Computed values

We ran r2SCAN+rVV10 on an I-42m V3S (110)/Im-3m W (100) junction and found that its work per unit area to separate the interface into two free surfaces is 5.93 J/m^2, its shortest interatomic distance across the interface is 2.47 Å and its Φ(V3S) − Φ(W) is -0.88 eV.

We ran r²SCAN on Si (110) with a TaSi2 overlayer, with interfacial Sc and found that its interfacial energy γ is 1.04 J/m^2.

We ran HSE06 on substitutional S on the Si site at the C49-TiSi2(010)/Si(001) interface (1.69×10¹⁴ per cm²) (remark: a nearly equal site gives another shift; an idealized interface; the same calculation in r2SCAN failed its lab check) and found that its electron injection barrier at the contact is 0.50 eV and its SBH for holes is 0.65 eV.

We ran r2SCAN+rVV10 with HSE06 band edges on an I4/mmm Ba2ZrS4 (001)/I23 Bi12GeO20 (100) junction and found that its band offset VBM(Ba2ZrS4) − VBM(Bi12GeO20) is 0.95 eV.

When P21/c La2Si2O7(011) on P4/nmm SnO(001) is calculated with r2SCAN+rVV10, the work per unit area to separate the interface into two free surfaces is 0.31 J/m^2, the shortest interatomic distance across the interface is 3.41 Å and the interface dipole is -0.67 eV.

We ran r2SCAN+rVV10 on a F-43m InSb (100)/Aea2 Si2CN4 (100) junction and found that its work per unit area to separate the interface into two free surfaces is 0.72 J/m^2, its shortest interatomic distance across the interface is 2.09 Å and its interface dipole is -1.09 eV.

We ran r²SCAN on crystalline W3YC4 on amorphous Al2O3 with 7 O/nm² between them (remark: a learned potential made the glass) and found that its Φm of the separated electrode is 3.614 eV.

We ran r2SCAN+rVV10 on Fm-3m Fe3Si(111) on P-6m2 InSe(0001) (remark: this method failed a lab check: work of separation) and found that its work per unit area to separate the interface into two free surfaces is 1.75 J/m^2.

We ran r2SCAN+rVV10 on monolayer SnSe on Al(100) and found that its unrelaxed work of adhesion is 0.593 J/m^2, its sheet-to-surface distance is 2.893 Å, its work function Φ of the contact is 4.354 eV and its vacuum-level shift ΔE_vac upon sheet adsorption is -0.223 eV.

When a P4/mbm RbAlF4 (001)/P63/mmc LiNbO2 (0001) junction is calculated with r2SCAN+rVV10, the work per unit area to separate the interface into two free surfaces is 0.82 J/m^2, the shortest interatomic distance across the interface is 1.98 Å and the interface dipole is -1.78 eV.

We ran r²SCAN on ScRh on InGaAs2(001) and found that its interfacial energy γ is 0.29 J/m^2.

When AlSb (001) with a RuB2 overlayer is calculated with r2SCAN with HSE06 band edges (remark: this method failed its lab check), the electron barrier height is 0.92 eV and the hole barrier height is 0.65 eV.

When 4H-SiC(000-1)/TiC(111) heterointerface with B atoms occupying Si sites (3.05×10¹⁴ per cm²) is calculated with HSE06 (remark: the reference site may not be converged; a lone dopant may differ; an idealized interface; the same calculation in r2SCAN failed its lab check on Si and Ge), the interface segregation energy relative to bulk 4H-SiC is -1.92 eV.

We ran r2SCAN+rVV10 on a Pm-3m MgPd (100)/Pnnm Pd2B (010) junction and found that its work per unit area to separate the interface into two free surfaces is 3.31 J/m^2, its shortest interatomic distance across the interface is 2.08 Å and its Φ(MgPd) − Φ(Pd2B) is 0.00 eV.

We ran r2SCAN+rVV10 with HSE06 band edges on P4/nmm LaSF(001) on R-3m RbSmS2(10-11) (remark: 4f levels left out) and found that its band offset VBM(LaSF) − VBM(RbSmS2) is -0.49 eV and its band offset CBM(LaSF) − CBM(RbSmS2) is -1.22 eV.

We ran r2SCAN+rVV10 on a P-3m1 La2O2S (01-11)/P21/c La2SiO5 (10-1) junction and found that its work per unit area to separate the interface into two free surfaces is 0.87 J/m^2, its shortest interatomic distance across the interface is 2.49 Å and its interface dipole is -0.12 eV.